Calculated properties

- CuPt [P-6m2]: r2SCAN bulk modulus 217 GPa
- Pb3FeF9·H2O [P-1]: r2SCAN+U bulk modulus 52 GPa
- CuCaSi2 [P21/m]: r2SCAN bulk modulus 85 GPa
- Rb4ZnSb2 [R-3m]: r2SCAN+rVV10 bulk modulus 13 GPa
- Ga9PdSc2 [P4/mmm]: r2SCAN bulk modulus 87 GPa
- Mg6Au5 [Immm]: r2SCAN bulk modulus 79 GPa
- HfScY2N4 [P2/m]: r2SCAN bulk modulus 206 GPa
- PtNi4Co4 [I4/mmm]: r2SCAN bulk modulus 226 GPa
- HoPd2Sn [Fm-3m]: r2SCAN bulk modulus 123 GPa
- CrBeY3S7 [P63]: r2SCAN bulk modulus 59 GPa
- Ca2TeO5 [C2/c]: r2SCAN bulk modulus 110 GPa
- GdRbTe4 [P4/nbm]: r2SCAN+rVV10 bulk modulus 30 GPa
- Ba2Au6ZnSn [C2/m]: r2SCAN bulk modulus 60 GPa
- InCuNiY [F-43m]: r2SCAN bulk modulus 102 GPa
- Cd3(C4O4)2(OH)2 [C2/m]: r2SCAN+rVV10 bulk modulus 54 GPa
- Ni9La2Si [Cmmm]: r2SCAN bulk modulus 149 GPa
- C26H20N2O8 [P-1]: r2SCAN+rVV10 bulk modulus 16 GPa
- InO2H [Pnnm]: r2SCAN bulk modulus 176 GPa
- HfVGa [P4/nmm]: r2SCAN bulk modulus 132 GPa
- graţianite (MnBi2S4): r2SCAN bulk modulus 34 GPa
- HfRh4Zn3 [P4/mmm]: r2SCAN bulk modulus 197 GPa
- NbZr2Se4 [C2/m]: r2SCAN bulk modulus 78 GPa
- GaMgSc [P63/mmc]: r2SCAN bulk modulus 70 GPa
- Sn8RhY4 [Pmm2]: r2SCAN bulk modulus 68 GPa
- As2S5 [C2/c]: r2SCAN+rVV10 bulk modulus 16 GPa
- GeP3 [R-3m]: r2SCAN bulk modulus 53 GPa
- RuY2Ca [P4/mmm]: r2SCAN bulk modulus 47 GPa
- NiPt2O6As [C2/c]: r2SCAN+U bulk modulus 165 GPa
- Ir3Y4 [R-3m]: r2SCAN bulk modulus 108 GPa
- Ta6Ba11S26 [P1]: r2SCAN+rVV10 bulk modulus 41 GPa
- Pd5Ir [Cmmm]: r2SCAN bulk modulus 201 GPa
- GaSe2 [P-1]: r2SCAN+rVV10 bulk modulus 22 GPa